DFT results

crystal	symmetry	method	energy of formation [eV per atom]
RaPuO4(OH)·H2O	P-1	r2SCAN meta-GGA	-2.05
Mg<sub>5</sub>MnI<sub>12</sub>	C2/m, No. 12	r²SCAN+U+rVV10	-1.16
NaBaYWO6	F-43m	r2SCAN meta-GGA	-2.93
C<sub>15</sub>H<sub>18</sub>N<sub>2</sub>O<sub>2</sub>	P-1, No. 2	r²SCAN+rVV10	-0.20
Hf2MnRu	P4/mmm	r2SCAN meta-GGA	-0.42
RbCoO<sub>2</sub>	I-42d, No. 122	r²SCAN+U	-1.39
La2Pd12P7	P-3	r2SCAN meta-GGA	-0.78
VP3O9	P212121	r²SCAN+U	-2.46
Mg<sub>2</sub>Au	Pnma, No. 62	r2SCAN meta-GGA	-0.52
Pd<sub>6</sub>SiSb<sub>2</sub>	P-62m, No. 189	r2SCAN meta-GGA	-0.53
AlP3O9	P-3c1	r2SCAN meta-GGA	-2.55
Rb<sub>2</sub>Cu<sub>2</sub>SeS	Amm2, No. 38	r²SCAN+rVV10	-0.82
Hg<sub>2</sub>RuBr<sub>8</sub>	P-1, No. 2	r²SCAN+rVV10	-0.43
ScTi3	Pmm2	r2SCAN meta-GGA	0.08
Cs<sub>2</sub>KAlAs<sub>2</sub>	Ibam, No. 72	r²SCAN+rVV10	-0.70
Zr<sub>6</sub>Ru<sub>5</sub>Cu	Immm, No. 71	r2SCAN meta-GGA	-0.60
Cs<sub>2</sub>TiBr<sub>4</sub>F<sub>2</sub>	C2/m, No. 12	r²SCAN+rVV10	-2.34
V<sub>2</sub>RhPt<sub>5</sub>	Amm2, No. 38	r2SCAN meta-GGA	-0.49
Y<sub>3</sub>ZrNi<sub>8</sub>	R3m, No. 160	r2SCAN meta-GGA	-0.36
ordered Cs<sub>0.75</sub>K<sub>0.25</sub>Pb	Cmcm, No. 63	r2SCAN meta-GGA	-0.37
Y<sub>2</sub>PS	P4/mmm, No. 123	r2SCAN meta-GGA	-2.14
Rb<sub>3</sub>Pb<sub>2</sub>PuS<sub>6</sub>	C2/m, No. 12	r²SCAN+rVV10	-1.25
LaIrAl<sub>2</sub>	Cmcm, No. 63	r2SCAN meta-GGA	-0.87
Sc4PdZnGa2	R-3m, rhombohedral	r2SCAN meta-GGA	-0.68
K<sub>2</sub>SrZn<sub>2</sub>O<sub>4</sub>	C2/m, No. 12	r2SCAN meta-GGA	-1.86
Sc<sub>6</sub>Pt<sub>2</sub>In	Immm, No. 71	r2SCAN meta-GGA	-0.80
CuCr5Se8	F-43m	r2SCAN meta-GGA	-0.76
MnGaSe3	Pnma	r2SCAN meta-GGA	-0.72
C10H6N2S3	P21	r²SCAN+rVV10	0.12
TiPdCu	Pnma, No. 62	r2SCAN meta-GGA	-0.46
copper silver selenide (AgCuSe)	C2/m, No. 12	r2SCAN meta-GGA	-0.14
Sr<sub>2</sub>IrSi<sub>2</sub>	C2/m, No. 12	r2SCAN meta-GGA	-0.64